Simulation summary

TlAlH<sub>4</sub> (I4/mcm, #140) (ε<sub>biax</sub> = +3% in the (001) plane) was studied in PBE (remark: doubtful: the gap is so narrow that the bands may be inverted), where its hole conductivity effective mass (directional harmonic mean) equals 0.397 m₀.

Within LDA, WMo3S8 (Pmm2) (+2% biaxial strain in the (010) plane) is found to have a hole conductivity effective mass (directional harmonic mean) of 0.667 m₀.

Within rSCAN, W<sub>2</sub>Mo<sub>2</sub>S<sub>3</sub>Se<sub>5</sub> (P3m1, #156) (ε<sub>biax</sub> = +1.5% in the (0001) plane) is found to have a hole conductivity effective mass (directional harmonic mean) of 0.847 m₀.

Li<sub>2</sub>TaNbO<sub>6</sub> (R-3, #148) was studied in PBEsol, where its hole conductivity effective mass (directional harmonic mean) equals 1.838 m₀.

Cs3BrI2 (P4/mmm) (+0.5% biaxial strain in the (001) plane) was studied in LAK, where its hole conductivity effective mass (directional harmonic mean) equals 1.125 m₀.

Within PBE, LaPb<sub>2</sub>TaO<sub>6</sub> (C2/m, #12) is found to have a hole conductivity effective mass (directional harmonic mean) of 0.838 m₀.

Within PBEsol+U, Ca2TiSnO6 (P4/mmm) (remark: doubtful) is found to have a hole conductivity effective mass (directional harmonic mean) of 1.157 m₀.

W<sub>4</sub>Se<sub>5</sub>Te<sub>3</sub> (P3m1, #156) was studied in PBE, where its hole conductivity effective mass (directional harmonic mean) equals 1.152 m₀.

Ga<sub>2</sub>Al<sub>3</sub>Sb<sub>5</sub> (Cm, #8) (ε<sub>biax</sub> = -1.5% in the (001) plane) was studied in PBE, where its hole conductivity effective mass (directional harmonic mean) equals 0.107 m₀, its total energy per atom referenced to zero strain equals 4.015 meV/atom and its mean in-plane stress σ<sub>∥</sub> (positive = tensile) equals -1.409 GPa.

Within r²SCAN, Zn<sub>4</sub>Se<sub>3</sub>Te (P3m1, #156) is found to have a hole conductivity effective mass (directional harmonic mean) of 0.312 m₀.

Ba<sub>2</sub>Zr<sub>7</sub>O<sub>16</sub> (R-3, #148) was studied in PBEsol, where its hole conductivity effective mass (directional harmonic mean) equals 2.598 m₀.

LuNbO<sub>4</sub> (P-4m2, #115) was studied in PBE, where its hole conductivity effective mass (directional harmonic mean) equals 1.492 m₀.